Computed values

HSE06 ΔSCF predicts that an In atom (bonded to 5 O at 2.12 to 2.31 Å; 2.9 Å from the defect's centre; 3.5 Å into the amorphous In2O3 from the interface) at an O vacancy with 2 N in place of 2 O beside it (charge +6; 0.7 Å into the amorphous In2O3 from the interface) in a stack of bilayer of a-HfO2 on top of a-In2O3 (remark: atoms' shifts narrowly missed their lab check; one small model of the interface; includes a wider rearrangement of the stack; an unsure alignment; atoms move off their sites; the defect has rebonded away from its first site) has an In 3d BE shift vs. the same atom without the defect of 1.39 eV.
r²SCAN ΔSCF gives an In atom (with a share of the trapped electrons; neighbours O at 2.16, 2.21 and 2.30 Å; nearest metal Ga at 2.99 Å; 3.71 Å from the defect) at interstitial H (charge -1; as a hydroxyl; nearest metals Ga at 2.4 Å, Ga at 2.7 Å, In at 2.8 Å, In at 3.0 Å and Ga at 3.1 Å) in non-crystalline In–Ga–Zn oxide with [In]:[Ga]:[Zn] = 1:4:1 (remark: not checked against measurements; a learned potential made the glass; metals trap two of the electrons, and in HSE06 such forms are almost never as stable as charge +1; without the cell's charged background, about 0.2 eV higher per unit of positive charge) an In 3d core-level shift (CLS) from the mean In binding energy in the pristine film of -0.85 eV.
LAK ΔSCF on r²SCAN geometries predicts that an In atom (neighbours O at 2.04, 2.15, 2.16, 2.21 and 2.24 Å; nearest metal Zn at 3.15 Å; 2.49 Å from the defect) at an O vacancy (charge +2; the missing O was bonded to 3 In and 1 Zn; nearest metals Zn at 2.0 Å, In at 2.4 Å, In at 2.5 Å, In at 2.6 Å and In at 3.3 Å) in amorphous In-Zn oxide (In:Zn = 2:1) (remark: not checked against measurements; a learned potential made the glass; without the cell's charged background, about 0.2 eV higher per unit of positive charge) has an In 3d core-level shift (CLS) from the mean In binding energy in the pristine film of 0.22 eV.
HSE06 ΔSCF on r²SCAN geometries gives an In atom (with a share of the trapped electrons; neighbours O at 2.14, 2.16, 2.17 and 2.22 Å; nearest metal In at 2.93 Å; 1.98 Å from the defect) at an O vacancy (charge 0; the missing O was bonded to 2 In and 1 Zn; nearest metals In at 2.0 Å, In at 2.1 Å, Zn at 2.6 Å, Zn at 2.8 Å and Zn at 3.4 Å) in amorphous In-Zn oxide (In:Zn = 1:3) (remark: not checked against measurements; a learned potential made the glass; it may ionize in a larger cell) an In 3d core-level shift (CLS) from the mean In binding energy in the pristine film of -0.65 eV.
HSE06 ΔSCF on r²SCAN geometries predicts that an In atom (with a share of the trapped electrons; neighbours O at 2.10, 2.21, 2.22 and 2.64 Å; nearest metal Zn at 2.60 Å; 1.75 Å from the defect) at an O vacancy with one H 3.1 Å away (charge -1; as H on metal; the missing O was bonded to 2 Ga and 1 Zn; the metals nearest to the vacant site are In at 1.8 Å, Zn at 2.1 Å, Ga at 2.7 Å, In at 3.0 Å and Ga at 3.1 Å) in non-crystalline In–Ga–Zn oxide with [In]:[Ga]:[Zn] = 1:1:2 (remark: not checked against measurements; a learned potential made the glass; it may ionize in a larger cell; metals trap two of the electrons, and in HSE06 such forms are almost never as stable as charge +1; without the cell's charged background, about 0.2 eV higher per unit of positive charge) has an In 3d core-level shift (CLS) from the mean In binding energy in the pristine film of -0.73 eV.
LAK ΔSCF on r²SCAN geometries predicts that an In atom (with a share of the trapped electrons; neighbours O at 2.11, 2.21, 2.23 and 2.24 Å; nearest metal In at 2.81 Å; 2.28 Å from the defect) at an O vacancy holding one H (charge -1; as H on metal; the missing O was bonded to 4 In; nearest metals In at 2.0 Å, In at 2.3 Å, In at 2.3 Å, In at 2.3 Å and In at 3.6 Å) in a-In-Ga-O (cation ratio In:Ga = 3:1) (remark: not checked against measurements; a learned potential made the glass; it may ionize in a larger cell; metals trap two of the electrons, and in HSE06 such forms are almost never as stable as charge +1; without the cell's charged background, about 0.2 eV higher per unit of positive charge) has an In 3d core-level shift (CLS) from the mean In binding energy in the pristine film of -0.63 eV.
PBEsol ΔSCF on HSE06 geometries gives an In atom (bonded to 6 O at 2.03 to 2.37 Å; 3.2 Å from the defect's centre; 1.8 Å into the amorphous InGaZnO4 from the interface) at a Ga vacancy with added H (charge -2; 3.0 Å into the amorphous InGaZnO4 from the interface) in a stack of bilayer of a-SiO2 on top of a-InGaZnO4 (remark: atoms' shifts narrowly missed their lab check; one small model of the interface; includes a wider rearrangement of the stack) an In 3d chemical shift from the average binding energy in the bulk-like region of the amorphous InGaZnO4 in the absence of the defect of -0.32 eV, an In 3d binding energy shift due to initial-state effects, relative to the line averaged over the interior of the amorphous InGaZnO4 before the defect is introduced of -0.44 eV and an In 3d final-state shift, referenced to the mean peak position in the interior of the pristine amorphous InGaZnO4 of 0.12 eV.
HSE06 ΔSCF on r²SCAN geometries predicts that an In atom (neighbours O at 2.06, 2.13, 2.13, 2.14 and 2.23 Å; nearest metal In at 3.14 Å; 2.22 Å from the defect) at an O vacancy (charge +2; the missing O was bonded to 2 In and 1 Ga; nearest metals Ga at 2.1 Å, In at 2.2 Å, In at 2.3 Å, In at 3.1 Å and Zn at 3.4 Å) in non-crystalline In–Ga–Zn oxide with [In]:[Ga]:[Zn] = 3:1:1 (remark: not checked against measurements; a learned potential made the glass; without the cell's charged background, about 0.2 eV higher per unit of positive charge) has an In 3d core-level shift (CLS) from the mean In binding energy in the pristine film of 0.23 eV.
LAK ΔSCF on r²SCAN geometries gives an In atom (neighbours O at 2.03, 2.04, 2.08, 2.25 and 2.27 Å; nearest metal In at 3.14 Å; 2.27 Å from the defect) at an O vacancy (charge +2; the missing O was bonded to 4 In; nearest metals In at 2.3 Å, In at 2.3 Å, In at 2.5 Å, In at 2.7 Å and Ga at 3.8 Å) in a-In-Ga-O (cation ratio In:Ga = 2:1) (remark: not checked against measurements; a learned potential made the glass; without the cell's charged background, about 0.2 eV higher per unit of positive charge) an In 3d core-level shift (CLS) from the mean In binding energy in the pristine film of 0.25 eV.
LAK ΔSCF on r²SCAN geometries gives an In atom (with a share of the trapped electrons; neighbours O at 2.09, 2.22, 2.30 and 2.34 Å; nearest metal In at 2.80 Å; 4.23 Å from the defect) at interstitial H (charge -1; as a hydroxyl; nearest metals In at 2.5 Å, In at 2.5 Å, In at 2.6 Å, In at 2.8 Å and Ga at 3.0 Å) in a-In-Ga-O (cation ratio In:Ga = 1:1) (remark: not checked against measurements; a learned potential made the glass; metals trap two of the electrons, and in HSE06 such forms are almost never as stable as charge +1; includes a lasting rearrangement of the glass; without the cell's charged background, about 0.2 eV higher per unit of positive charge) an In 3d core-level shift (CLS) from the mean In binding energy in the pristine film of 0.01 eV.
r²SCAN ΔSCF predicts that an In atom (neighbours O at 2.08, 2.11, 2.13, 2.13, 2.38 and 2.41 Å; nearest metal Ga at 3.05 Å) in non-crystalline In–Ga–Zn oxide with [In]:[Ga]:[Zn] = 2:3:1 (non-defective cell, melt-quench realization 5) (remark: not checked against measurements; a learned potential made the glass) has an In 3d core-level shift (CLS) from the mean In binding energy in the pristine film of 0.05 eV.
HSE06 ΔSCF on r²SCAN geometries gives an In atom (neighbours O at 2.08, 2.10, 2.26, 2.30 and 2.61 Å; H at 1.83 Å; nearest metal In at 3.44 Å; 1.83 Å from the defect) at interstitial H (charge -1; as H on metal; nearest metals In at 1.8 Å, In at 1.9 Å, Zn at 3.0 Å, In at 3.2 Å and Ga at 3.2 Å) in non-crystalline In–Ga–Zn oxide with [In]:[Ga]:[Zn] = 3:2:1 (remark: not checked against measurements; a learned potential made the glass; usually not the lowest form at this charge; includes a lasting rearrangement of the glass; without the cell's charged background, about 0.2 eV higher per unit of positive charge) an In 3d core-level shift (CLS) from the mean In binding energy in the pristine film of 0.14 eV.